First-principles data

## Pd₂Sb₂TeSe in No. 4
PBE results
remark: doubtful: it includes the strain energy of another functional's geometry
E_mix (ref. PdSbSe and PdSbTe, both P213): 11.91 meV per atom